Formula; Case; Method; Remark; d_7,8 (cation layers numbered from the higher-E_vac surface) [Å]
free-standing (100) slab of tetragonal (P42/nmc) HfO2 with 8 cation layers; 3.6 × 3.6 × 5.2 Å cell setting, surface peroxide formed by adding 3 O per face per 37 Å² cell; r²SCAN+rVV10; "not checked against measurements; it may have no barrier to the lower form; only metastable"; 1.722